First-principles data

MoTi (space group Cmmm) | LDA | formation energy: -0.1 eV per atom
SSb4Se2Te3 (space group Cm) | r2SCAN+rVV10 | calculated smallest direct gap: 0.301 eV
Ge2HfO8Zr (space group P422) | PBEsol | lattice constant a: 5.098 Å | lattice constant c: 4.692 Å
(111)-oriented Cu3Au-type HfIr3 surface, film 9.1 angstroms in thickness | PBEsol | work function: 4.9 eV
AlAsGaN (space group R3m), neutral Al-on-Ga antisite defect (AlGa), periodic cell with 28 atoms | r2SCAN+rVV10 | density of states within about 0.4 eV of the Fermi level: 0.119 states/eV per atom
S4TaW (space group P-6m2), S-site Cl (ClS) (next to 3 Ta), 25% Cl-doped | vdW-DF-C09 (remark: doubtful: the average over energy may be far from the value at the Fermi level itself, and can even change the other way) | density of states within about 0.4 eV of the Fermi level: 0.026 states/eV per atom
Ge9Sn2Si (space group Cm) | PET-OMAD-S (machine-learned potential) | bulk modulus: 59 GPa
Cd2O6SnTi (space group R3) | HSE06 | calculated band gap: 3.8 eV